Within r²SCAN+U with independent particles and HSE06's gap, VO2 (P-62c) (gap: HSE06, wavelength: 589, thickness: 500) is found to have a high-frequency dielectric constant ε_∞ in the independent-particle approximation of 3.73. Measurements on VO2 (P21/c) find an electronic permittivity of 9.7.
Within r²SCAN with independent particles and HSE06's gap, K2Mg2BiSb (P4/nmm) (gap: HSE06, wavelength: 589, thickness: 500) is found to have a high-frequency dielectric constant ε_∞ in the independent-particle approximation of 8.06.
SrHgO2 (C2/c) (gap: HSE06, wavelength: 589, thickness: 500) was studied in r²SCAN with independent particles and HSE06's gap, where its high-frequency dielectric constant ε_∞ in the independent-particle approximation equals 3.78.
Within r²SCAN with independent particles and HSE06's gap, BaCdAu2(CN)6 (P1) (gap: HSE06, wavelength: 589, thickness: 500) is found to have a high-frequency dielectric constant ε_∞ in the independent-particle approximation of 3.31.
Within r²SCAN with independent particles and HSE06's gap, Li3Mg2ZnN3 (Imm2) (gap: HSE06, wavelength: 400, thickness: 500) is found to have a high-frequency dielectric constant ε_∞ in the independent-particle approximation of 4.64.
Within r²SCAN+D4 with independent particles and HSE06's gap, Bi2AlTe2Br5 (P-1) (gap: HSE06, wavelength: 589, thickness: 500) is found to have a high-frequency dielectric constant ε_∞ in the independent-particle approximation of 6.96.
Within r²SCAN+rVV10 with independent particles and HSE06's gap, ZrSeS2 (P21/m) (gap: HSE06, wavelength: 589, thickness: 500) is found to have a high-frequency dielectric constant ε_∞ in the independent-particle approximation of 8.09.
Within r²SCAN+rVV10 with independent particles and HSE06's gap, Ta2SeI6 (P-1) (gap: HSE06, wavelength: 589, thickness: 500) is found to have a high-frequency dielectric constant ε_∞ in the independent-particle approximation of 7.54.
Bi2GeTeO8 (P-1) (gap: HSE06, wavelength: 589, thickness: 500) was studied in r²SCAN with independent particles and HSE06's gap, where its high-frequency dielectric constant ε_∞ in the independent-particle approximation equals 4.79.
CaAlF5 (Pnma) (gap: HSE06, wavelength: 589, thickness: 500) was studied in r²SCAN with independent particles and HSE06's gap, where its high-frequency dielectric constant ε_∞ in the independent-particle approximation equals 1.91.
Within r²SCAN+rVV10 with independent particles and HSE06's gap, Rb2PtI2Br4 (I4/mmm) (gap: HSE06, wavelength: 589, thickness: 500) is found to have a high-frequency dielectric constant ε_∞ in the independent-particle approximation of 4.98.
Within r²SCAN+rVV10 with independent particles and HSE06's gap, Cs2KAlAs2 (Ibam) (gap: HSE06, wavelength: 589, thickness: 500) is found to have a high-frequency dielectric constant ε_∞ in the independent-particle approximation of 6.37.
Within r²SCAN with independent particles and HSE06's gap, Mg4FeH6 (Cmmm) (gap: HSE06, wavelength: 589, thickness: 500) is found to have a high-frequency dielectric constant ε_∞ in the independent-particle approximation of 9.11.
MgIn2SiP4 (Pmn21) (gap: HSE06, wavelength: 589, thickness: 500) was studied in r²SCAN with independent particles and HSE06's gap, where its high-frequency dielectric constant ε_∞ in the independent-particle approximation equals 8.22.
Within r²SCAN+rVV10 with independent particles and HSE06's gap, Th3Pt3Sb4 (I-43d) (gap: HSE06, wavelength: 589, thickness: 500) is found to have a high-frequency dielectric constant ε_∞ in the independent-particle approximation of 19.50.
Within r²SCAN+rVV10 with independent particles and G0W0's gap, CdSnSeBr2 (Cmcm) (gap: G0W0, wavelength: 589, thickness: 500) is found to have a high-frequency dielectric constant ε_∞ in the independent-particle approximation of 5.76.
V2O3 (P21/m) (gap: HSE06, wavelength: 589, thickness: 500) was studied in r²SCAN+U with independent particles and HSE06's gap, where its high-frequency dielectric constant ε_∞ in the independent-particle approximation equals 4.53.
PtBr4 (I41/a) (gap: HSE06, wavelength: 589, thickness: 500) was studied in r²SCAN+rVV10 with independent particles and HSE06's gap, where its high-frequency dielectric constant ε_∞ in the independent-particle approximation equals 7.35.
Within r²SCAN+rVV10 with independent particles and HSE06's gap, Cs2SnI6 (Fm-3m) (gap: HSE06, wavelength: 589, thickness: 500) is found to have a high-frequency dielectric constant ε_∞ in the independent-particle approximation of 4.81.
Within r²SCAN with independent particles and HSE06's gap, LiAl(SO4)2 (P-4) (gap: HSE06, wavelength: 589, thickness: 500) is found to have a high-frequency dielectric constant ε_∞ in the independent-particle approximation of 2.17.
CuPSe4 (C2/c) (gap: HSE06, wavelength: 589, thickness: 500) was studied in r²SCAN with independent particles and HSE06's gap, where its high-frequency dielectric constant ε_∞ in the independent-particle approximation equals 7.46.
Within r²SCAN with independent particles and HSE06's gap, Li2PO2N (Cmc21) (gap: HSE06, wavelength: 589, thickness: 500) is found to have a high-frequency dielectric constant ε_∞ in the independent-particle approximation of 2.84.
chalcopyrite CdSiAs2 (gap: HSE06, wavelength: 589, thickness: 500) was studied in r²SCAN+rVV10 with independent particles and HSE06's gap, where its high-frequency dielectric constant ε_∞ in the independent-particle approximation equals 10.66. As measured, CdSiAs2 (I-42d) has an electronic permittivity of 11.6 (in the basal plane).
Within r²SCAN with independent particles and HSE06's gap, Ca2CdSnS4 (Pmm2) (gap: HSE06, wavelength: 589, thickness: 500) is found to have a high-frequency dielectric constant ε_∞ in the independent-particle approximation of 8.35.
Within r²SCAN+rVV10 with independent particles and HSE06's gap, HeAlF3 (Pm-3m) (gap: HSE06, wavelength: 157, thickness: 500) is found to have a high-frequency dielectric constant ε_∞ in the independent-particle approximation of 1.86.
Within r²SCAN+rVV10 with independent particles and HSE06's gap, NbCl5 (P-1) (gap: HSE06, wavelength: 589, thickness: 500) is found to have a high-frequency dielectric constant ε_∞ in the independent-particle approximation of 4.50.
Ni2P2O7 (P-31m) (gap: HSE06, wavelength: 589, thickness: 500) was studied in r²SCAN+U with independent particles and HSE06's gap, where its high-frequency dielectric constant ε_∞ in the independent-particle approximation equals 2.81.
Within r²SCAN+rVV10 with independent particles and HSE06's gap, CsLuHf2O6 (Immm) (gap: HSE06, wavelength: 589, thickness: 500) is found to have a high-frequency dielectric constant ε_∞ in the independent-particle approximation of 3.29.
LiBiF4 (I41/a) (gap: HSE06, wavelength: 589, thickness: 500) was studied in r²SCAN with independent particles and HSE06's gap, where its high-frequency dielectric constant ε_∞ in the independent-particle approximation equals 2.84.
Within r²SCAN with independent particles and HSE06's gap, Ag2PdCl5 (P-1) (gap: HSE06, wavelength: 589, thickness: 500) is found to have a high-frequency dielectric constant ε_∞ in the independent-particle approximation of 17.36.
Within r²SCAN+D4 with independent particles and HSE06's gap, Rh2TeBr5 (P-1) (gap: HSE06, wavelength: 589, thickness: 500) is found to have a high-frequency dielectric constant ε_∞ in the independent-particle approximation of 8.02.
Within r²SCAN+rVV10 with independent particles and HSE06's gap, Cs2BaBr4 (I-42d) (gap: HSE06, wavelength: 589, thickness: 500) is found to have a high-frequency dielectric constant ε_∞ in the independent-particle approximation of 3.13.